{"formula": "hydrogenated silicon nitride glass (SiN:H, H atomic fraction 20%) represented by Si44N62H26", "case": "reaction Si-H + HF → Si-F + H2 of one molecule with one Si-H bond, one bond (r = 1.48 Å) selected for low E_TS, attacked Si with r(Si–H) = 1.48 Å and r(Si–N) = 1.69/1.72/1.78 Å, leaving H CN = 1 (Si)", "xc": "r2SCAN+rVV10", "remark": "the glass is a bond-switching model; other bonds change too", "zero-point energy correction to the transition-state energy relative to the free gas and the empty glass [eV]": 0.00}
{"formula": "Si28B6P4O75 glass (a borophosphosilicate with Si, B and P in the atomic proportions 14:3:2)", "case": "reaction Si-O + H2 → Si-H + H-O of one molecule with one Si-O bond, local geometry of one site selected for a low transition state: Si–O 1.61 Å, Si–O–Si 149°, 4 O nearest neighbours at the attacked Si, 2 Si at the leaving O", "xc": "r2SCAN+rVV10", "remark": "the glass is a bond-switching model; other bonds change too", "zero-point energy correction to the transition-state energy relative to the free gas and the empty glass [eV]": 0.20}